[r2SCAN] ordered Ta0.5Nb0.5As in Imm2, (001) in-plane biaxial strain of +2.4%: lowest q = 0 optical phonon frequency ν_opt (minus sign if imaginary) = 126.0 cm⁻¹
[HSE06] Zn3CdMgSe5 in Imm2: computed energy band gap = 2.25 eV
[r2SCAN] Ga2Fe5Si in I4/mmm: net magnetic moment μ = 1.22 μB per atom
[PBEsol] In3CuPt2La3 in P-62m: density of states within about 0.2 eV of the Fermi energy = 0.618 states/eV per atom
[PBEsol+U] RhCoNaF6 in P312: largest atomic spin magnetic moment = 2.716 μB
[r2SCAN] Ga4Ir2Mn in R-3m (remark: without LO-TO splitting): highest-frequency Γ mode without LO–TO splitting = 247 cm⁻¹
[SevenNet-l3i5 (machine-learned potential)] ZrPt8 in I4/mmm: formation energy = -0.51 eV per atom
[HSE06] M-niobium(V) oxide, +2% strain along [110], no Poisson relaxation: computed energy band gap = 3.23 eV; vs measured: unstrained Nb2O5 (phase not stated): band gap 3.4 eV (approximate)
[MACE-MPA-0 (machine-learned potential)] ZrW2HfC4 in C2/m: V/N = 11.4 Å³/atom
[optB88-vdW] cobalt pyrophosphate in P21/c (remark: doubtful: it includes the strain energy of another functional's geometry): formation energy = -1.77 eV per atom
[HSE06] MnMg2IBr5 in Cm, alternating spin-up and spin-down (001) planes: net magnetic moment μ = 0.00 μB per atom
[r2SCAN] NiKO6I in P312: C33 = 60.01 GPa, C44 = 17.76 GPa, Poisson's ratio (Voigt–Reuss–Hill average) = 0.276, longitudinal sound velocity vl (polycrystalline) = 5.120 km/s, transverse acoustic velocity vT in polycrystalline form = 2.849 km/s, ΘD (elastic) = 388.8 K